amorphous SiO₂ with a methylated surface, used as a model of SiOCH, having 2.8 Si-CH₃ and 1.4 OH per square nanometer, (1,3-cyclohexadiene)(p-cymene)ruthenium adsorbed, slab cell with a surface area of 1.45 nm² / r²SCAN+rVV10 (remark: not checked against measurements; one patch of a glass that a learned potential made; the slab may have a lower form) / molecular E_ads, negative for exothermic adsorption: -0.93 eV
clean Ru(0001), bis(cyclopentadienyl)ruthenium adsorbed on a full inhibitor layer of 3-hexyne (bound by hexyne → C6H9* + ½ H2; 3.2 per nm²), less one molecule per cell,, slab cell with a surface area of 1.57 nm² / optB88-vdW//r²SCAN+rVV10 (remark: not checked against measurements) / molecular E_ads, negative for exothermic adsorption: -0.66 eV
amorphous Al2O3 with 7.2 OH per nm², tetrakis(dimethylamido)hafnium adsorbed on a full inhibitor layer of acetic acid (bound by AcOH + OH* → C2H3O2* + H2O; 5.4 per nm²), 1.11 nm² cell / optB88-vdW//r²SCAN+rVV10 (remark: not checked against measurements; one patch of a glass that a learned potential made; the reference layer relaxed to a lower form; the slab has a lower form) / molecular E_ads, negative for exothermic adsorption: -1.24 eV
β-Si₃N₄(0001) surface terminated with 6.0 Si-H and 6.0 NH groups per nm², HfCl4 adsorbed, slab cell with a surface area of 1.50 nm² / rev-vdW-DF2//r²SCAN+rVV10 (remark: not checked against measurements) / molecular E_ads, negative for exothermic adsorption: -0.56 eV